DFT results

When BaY2F8 (P4/mmm) is calculated with r2SCAN, the mean Bader basin volume (Ba) is 24.9 Å³, the mean Bader basin volume (Y) is 12.0 Å³ and the mean Bader basin volume (F) is 15.1 Å³.
When Y8Ru3Au2 (Cmmm) is calculated with r2SCAN, the mean Bader basin volume (Y) is 18.3 Å³, the mean Bader basin volume (Ru) is 33.5 Å³ and the mean Bader basin volume (Au) is 41.7 Å³.
We ran r2SCAN on Mn4AuGaN2 (P-6m2) and found that its mean Bader basin volume (Mn) is 10.3 Å³, its mean Bader basin volume (Au) is 20.7 Å³, its mean Bader basin volume (Ga) is 18.1 Å³ and its mean Bader basin volume (N) is 10.7 Å³.
When LaPtSn2 (Immm) is calculated with r2SCAN, the mean Bader basin volume (La) is 23.5 Å³, the mean Bader basin volume (Pt) is 26.1 Å³ and the mean Bader basin volume (Sn) is 25.1 Å³.
When Y5Ag4Ga (P4/mmm) is calculated with r2SCAN, the mean Bader basin volume (Y) is 17.2 Å³, the mean Bader basin volume (Ag) is 30.2 Å³ and the mean Bader basin volume (Ga) is 29.3 Å³.
We ran r2SCAN on Ca2Pd2Pt6P (Amm2) and found that its mean Bader basin volume (Ca) is 13.1 Å³, its mean Bader basin volume (Pd) is 17.1 Å³, its mean Bader basin volume (Pt) is 20.6 Å³ and its mean Bader basin volume (P) is 13.7 Å³.
When La2BiH3 (C2/m) is calculated with r2SCAN, the mean Bader basin volume (La) is 22.5 Å³, the mean Bader basin volume (Bi) is 42.7 Å³ and the mean Bader basin volume (H) is 9.5 Å³.
We ran r2SCAN on Fe3Si (Pm-3n) and found that its mean Bader basin volume (Fe) is 10.9 Å³ and its mean Bader basin volume (Si) is 13.7 Å³.
We ran r2SCAN on KNb(PO4)2 (C2/c) and found that its mean Bader basin volume (K) is 20.1 Å³, its mean Bader basin volume (Nb) is 9.0 Å³, its mean Bader basin volume (P) is 2.9 Å³ and its mean Bader basin volume (O) is 16.6 Å³.
When Nb11W (Immm) is calculated with r2SCAN, the mean Bader basin volume (Nb) is 17.5 Å³ and the mean Bader basin volume (W) is 21.3 Å³.
When Cs2YNpSe4 (P2/m) is calculated with r2SCAN+rVV10, the mean Bader basin volume (Cs) is 37.4 Å³, the mean Bader basin volume (Y) is 15.7 Å³, the mean Bader basin volume (Np) is 22.4 Å³ and the mean Bader basin volume (Se) is 37.8 Å³.
We ran r2SCAN on La6Ir3O (Cmc21) and found that its mean Bader basin volume (La) is 25.7 Å³, its mean Bader basin volume (Ir) is 37.5 Å³ and its mean Bader basin volume (O) is 16.3 Å³.
We ran r2SCAN on SrCaPd (Pnma) and found that its mean Bader basin volume (Sr) is 23.1 Å³, its mean Bader basin volume (Ca) is 18.6 Å³ and its mean Bader basin volume (Pd) is 49.8 Å³.
When La6Au3N2 (I4/mmm) is calculated with r2SCAN, the mean Bader basin volume (La) is 24.2 Å³, the mean Bader basin volume (Au) is 39.9 Å³ and the mean Bader basin volume (N) is 16.4 Å³.
When Nb2V3Ni (R-3m) is calculated with r2SCAN, the mean Bader basin volume (Nb) is 16.4 Å³, the mean Bader basin volume (V) is 12.8 Å³ and the mean Bader basin volume (Ni) is 15.6 Å³.
We ran r2SCAN on SrPt3ZnB (P6/mmm) and found that its mean Bader basin volume (Sr) is 17.0 Å³, its mean Bader basin volume (Pt) is 20.5 Å³, its mean Bader basin volume (Zn) is 13.3 Å³ and its mean Bader basin volume (B) is 6.5 Å³.
We ran r2SCAN on SrCaZnIn (F-43m) and found that its mean Bader basin volume (Sr) is 20.9 Å³, its mean Bader basin volume (Ca) is 16.4 Å³, its mean Bader basin volume (Zn) is 34.1 Å³ and its mean Bader basin volume (In) is 44.9 Å³.
When TlBr2F (C2/m) is calculated with r2SCAN+rVV10, the mean Bader basin volume (Tl) is 18.2 Å³, the mean Bader basin volume (Br) is 36.5 Å³ and the mean Bader basin volume (F) is 17.6 Å³.
When Zr4N5 (C2/m) is calculated with r2SCAN, the mean Bader basin volume (Zr) is 11.2 Å³ and the mean Bader basin volume (N) is 14.8 Å³.
When Mo3N2 (R-3m) is calculated with r2SCAN, the mean Bader basin volume (Mo) is 12.7 Å³ and the mean Bader basin volume (N) is 8.9 Å³.
When Co4Ni (Immm) is calculated with r2SCAN, the mean Bader basin volume (Co) is 10.7 Å³ and the mean Bader basin volume (Ni) is 10.9 Å³.
We ran r2SCAN on Nd2WC2 (P42/mnm) and found that its mean Bader basin volume (Nd) is 20.4 Å³, its mean Bader basin volume (W) is 18.4 Å³ and its mean Bader basin volume (C) is 14.4 Å³.
When K2Sb2(SO4)F6 (P21/c) is calculated with r2SCAN, the mean Bader basin volume (K) is 19.7 Å³, the mean Bader basin volume (Sb) is 18.7 Å³, the mean Bader basin volume (S) is 3.5 Å³, the mean Bader basin volume (O) is 16.1 Å³ and the mean Bader basin volume (F) is 16.2 Å³.
We ran r2SCAN+U on TbMnO3 (Pnma) and found that its mean Bader basin volume (Tb) is 13.3 Å³, its mean Bader basin volume (Mn) is 7.7 Å³ and its mean Bader basin volume (O) is 12.1 Å³.
When NaAg2RuBr8 (P2/m) is calculated with r2SCAN+rVV10, the mean Bader basin volume (Na) is 9.1 Å³, the mean Bader basin volume (Ag) is 18.9 Å³, the mean Bader basin volume (Ru) is 14.1 Å³ and the mean Bader basin volume (Br) is 32.5 Å³.
We ran r2SCAN+rVV10 on SrSb2 (Pnma) and found that its mean Bader basin volume (Sr) is 20.4 Å³ and its mean Bader basin volume (Sb) is 37.8 Å³.
When Li4BaAg2 (P42/mnm) is calculated with r2SCAN, the mean Bader basin volume (Li) is 4.4 Å³, the mean Bader basin volume (Ba) is 31.2 Å³ and the mean Bader basin volume (Ag) is 57.6 Å³.
When LaNi2As2 (P4/nmm) is calculated with r2SCAN, the mean Bader basin volume (La) is 20.3 Å³, the mean Bader basin volume (Ni) is 13.2 Å³ and the mean Bader basin volume (As) is 19.2 Å³.
We ran r2SCAN+rVV10 on NaTlPbCl6 (P-31c) and found that its mean Bader basin volume (Na) is 9.7 Å³, its mean Bader basin volume (Tl) is 17.6 Å³, its mean Bader basin volume (Pb) is 24.4 Å³ and its mean Bader basin volume (Cl) is 32.9 Å³.
We ran r2SCAN+rVV10 on Ba4IrBr3 (P2/c) and found that its mean Bader basin volume (Ba) is 30.8 Å³, its mean Bader basin volume (Ir) is 44.6 Å³ and its mean Bader basin volume (Br) is 42.2 Å³.
We ran r2SCAN+rVV10 on CaYAuTe3 (Pnma) and found that its mean Bader basin volume (Ca) is 14.9 Å³, its mean Bader basin volume (Y) is 15.9 Å³, its mean Bader basin volume (Au) is 24.1 Å³ and its mean Bader basin volume (Te) is 39.9 Å³.
When Nb6CoGa (Pm-3) is calculated with r2SCAN, the mean Bader basin volume (Nb) is 16.6 Å³, the mean Bader basin volume (Co) is 16.4 Å³ and the mean Bader basin volume (Ga) is 17.7 Å³.